DFT results

compound & system & method & remark & log₁₀ of the reaction probability per gas-surface collision at 300 °C, without blocking by the layer \\
\hline
the reaction RuO2* → RuO* + O* on Ru(0001) precovered with 5.9 I per nm² & 1.02 nm² cell & harmonic transition-state theory on RPBE//rev-vdW-DF2 & the barrier may be too high, as the path starts above the reactants' lowest state; any barrier to entering the layer is left out & 0.0 \\
*MoOCl$_4$ → *MoOCl$_3$ + *Cl on Mo(321) predosed with hydrogen to 10.8 atoms nm⁻² & A = 1.11 nm² & harmonic transition-state theory on r²SCAN+rVV10//rev-vdW-DF2 & the same calculation in rev-vdW-DF2 missed its lab check on clean surfaces' barriers; may be too fast, as any rise to the separated fragments isn't counted & 0.0 \\